DFT results

glassy InGaZnO4, O atom (bonded to 2 In, 1 Ga and 1 Zn; 3.25 Å from the defect) at an O vacancy holding one H (charge +1; as H on metal; the missing O was bonded to 1 Ga and 3 Zn; nearest metals Zn at 1.8 Å, Zn at 1.9 Å, Zn at 2.6 Å, Ga at 3.0 Å and In at 3.4 Å) by r2SCAN meta-GGA (remark: not checked against measurements; a learned potential made the glass; without the cell's charged background, about 0.2 eV higher per unit of positive charge; with the core hole its sign may differ) => initial-state contribution to the O 1s binding energy shift from the average over O atoms in the defect-free film 0.54 eV, initial-state O 1s core-level shift (CLS) from the same atom's binding energy in the pristine structure 0.03 eV